Computed values

RPBE ΔSCF on r2SCAN+rVV10 geometries gives a C atom (bonded to O and 2 C, and to Mo of the surface; one of 2 alike) of intact adsorbed 2,2,6,6-tetramethyl-3,5-heptanedione (enol) on bare Mo(110) (coverage 0.65 per nm²) (remark: its lab check passed, but had no case like this) a binding energy of the C 1s photoemission line (zero at the Fermi level, calibrated using one measured line) of 285.16 eV.